Simulation summary

A sheet of TiCl2 [R3m] (1 layer) was studied in DFT-LDA, where its CBM depth below vacuum equals 3.5 eV.
Within GGA-PBEsol, a (0 1 0)-oriented surface of yttrium zirconate (Y₂Zr₂O₇) [No. 12] (14.1 Å slab) is found to have a CBM depth below vacuum of 2.0 eV.
A two-dimensional crystal of Hf₂PtS₃Se₃ was studied in DFT-LDA (remark: doubtful), where its CBM depth below vacuum equals 5.1 eV.
a HfO₄V(1 0 0) slab [No. 12] (6.0 Å slab) was studied in GGA-PBEsol, where its CBM depth below vacuum equals 4.5 eV.
A sheet of SnPtS2Se2 [Cm] (2 layers) was studied in DFT-LDA (remark: doubtful), where its CBM depth below vacuum equals 4.8 eV.
an ordered Ba₀.₅Sr₀.₅WO₄(1 0 0) slab [No. 119] (11.8 Å slab) was studied in r²SCAN, where its CBM depth below vacuum equals 2.6 eV.
an At₂Cs₂ORb₂(1 0 0) slab [No. 139] (14.2 Å slab) was studied in GGA-PBEsol, where its CBM depth below vacuum equals 1.9 eV.
Within r2SCAN+D3(BJ), a two-dimensional crystal of alpha-zirconium diiodide (layer number N = 1) is found to have a CBM depth below vacuum of 3.8 eV.
A (1 0 0)-oriented surface of zirconium disulfide (ZrS₂) [No. 11] (4.8 Å slab) was studied in r²SCAN, where its CBM depth below vacuum equals 5.0 eV.
Within r²SCAN, In replacing Ca in a sheet of Br₃CaTl (1-in-6 replacement) is found to have a CBM depth below vacuum of 4.3 eV.
Within HSE, the (100) surface of Al2O3 [Cmc21] (14.6 Å film) is found to have a CBM depth below vacuum of 6.2 eV. Experiment gives Al2O3 (phase not stated) an electron affinity of 1 eV.
Within rev-vdW-DF2, a two-dimensional crystal of InSbSeTe₂ [No. 160] (layer number N = 1) (remark: doubtful) is found to have a CBM depth below vacuum of 4.5 eV.
Within GGA-PBEsol, a Cd₂MgS₃(0 1 0) slab [No. 36] (3.5 Å slab) is found to have a CBM depth below vacuum of 3.5 eV.
The (010) surface of Cd4ZnSe2Te3 [Imm2] (8.8 Å film) was studied in HSE, where its CBM depth below vacuum equals 3.8 eV.
A two-dimensional crystal of HSe₂Ta [No. 160] (3 monolayers) was studied in LAK (remark: doubtful), where its CBM depth below vacuum equals 3.6 eV.
a stannite Ag₂CdGeSe₄(1 0 0) slab [No. 121] (5.9 Å slab) was studied in HSE, where its CBM depth below vacuum equals 4.2 eV.
Within r²SCAN, a CaP₄(0 1 0) slab [No. 14] (12.9 Å slab) is found to have a CBM depth below vacuum of 3.6 eV.
Within rev-vdW-DF2, a sheet of Hf2ZrS4Te2 [C2/m] (1 layer) is found to have a CBM depth below vacuum of 5.0 eV.
Within SCAN+rVV10, a Bi₂CaO₆(112̄0) slab [No. 162] (11.1 Å slab) is found to have a CBM depth below vacuum of 6.3 eV.
The (11-20) surface of PbCdSnS3 [P3m1] (6.0 Å film) was studied in GGA-PBEsol, where its CBM depth below vacuum equals 4.3 eV.
Within HISS, an AlCa₂NbO₆(0 1 0) slab [No. 14] (10.8 Å slab) is found to have a CBM depth below vacuum of 2.3 eV.
A film with its surfaces parallel to the (100) planes of iron(III) oxide (Fe₂O₃) (approx. thickness 10 Å, Co instead of the outermost Fe) was studied in HSE (remark: doubtful), where its CBM depth below vacuum equals 5.2 eV.
Within HSE, an ordered PbSe₀.₄Te₀.₆(112̄0) slab [No. 166] (6.7 Å slab) is found to have a CBM depth below vacuum of 4.1 eV.
Within GGA-PBEsol, a HgSe₄SiTl₂(1 0 0) slab [No. 121] (11.9 Å slab) is found to have a CBM depth below vacuum of 4.5 eV.
a FePtSb₂Ti₂(1 1 0) slab [No. 122] (4.3 Å slab) was studied in r2SCAN+rVV10, where its CBM depth below vacuum equals 4.1 eV.
a BeCs₂O₂(0 1 0) slab [No. 12] (8.8 Å slab) was studied in r²SCAN, where its CBM depth below vacuum equals 0.8 eV.
Within HSE, the (001) surface of B-Ta2O5 [C2/c] (10.7 Å film) is found to have a CBM depth below vacuum of 4.9 eV. Measurements on Ta2O5 (phase not stated) find an electron affinity of 3.3 eV.
Within r²SCAN, a two-dimensional crystal of BrH₄N phase III (layer number N = 1) is found to have a CBM depth below vacuum of 1.9 eV.
The (110) surface of ZrGeO4 [I41/amd] (9.5 Å film) was studied in GGA-PBEsol, where its CBM depth below vacuum equals 4.2 eV.
an ordered Sr₀.₈Ca₀.₂S(1 0 0) slab [No. 139] (4.2 Å slab) was studied in BLYP, where its CBM depth below vacuum equals 1.8 eV.
Within sX-LDA, an alpha-lithium magnesium nitride(1 1 0) slab [No. 216] (3.5 Å slab) is found to have a CBM depth below vacuum of 2.3 eV.
Within optPBE-vdW, a HfS₄Sr₂(1 0 0) slab [No. 55] (10.9 Å slab) is found to have a CBM depth below vacuum of 4.1 eV.